First-principles data

Formula  Space group  System  Functional  Lattice thermal conductivity [W/m·K]  Isotopically pure lattice thermal conductivity [W/m·K]  Lattice thermal conductivity of a polycrystal with 100 nm grains [W/m·K]  Lattice thermal diffusivity (D_lat) [mm²/s]  ρc_v [MJ/(m³ K)]  Heat-capacity-weighted mean anharmonic linewidth relative to frequency (%)
ScKO₂  R3̄m  600 K  DFT (r2SCAN)  4.7  4.7  3.9  1.6  2.88  4.6